Simulation summary

AgCuCs4As2 (space group C2/m, monoclinic) / optB88-vdW (remark: doubtful: it includes the strain energy of another functional's geometry) / energy of mixing ΔE_mix (reference states: Cs2AgAs and Cs2CuAs, both in space group Cmcm): 1.915 meV/atom